DFT results

amorphous hydrogenated silicon carbonitride (a-SiCN:H) containing 39 at.% hydrogen (Si₃₆N₂₂C₂₈H₅₄ model), reaction Si-N + H2O → Si-OH + H-N of one molecule with one Si-N bond, at one 1.75 Å bond picked for a low transition state, with the attacked Si bonded to 1 H and 3 N, and the leaving N to 3 Si at angles of 113° and 122° to the bond by r²SCAN+rVV10 (remark: the glass is a bond-switching model) -> theoretical HOMO–LUMO gap at Γ of the initial molecule-free cell 3.94 eV, theoretical band gap E_g of the simulation cell (Γ point, pre-reactive complex) 3.98 eV, theoretical cell bandgap at the Γ point after the reaction 4.05 eV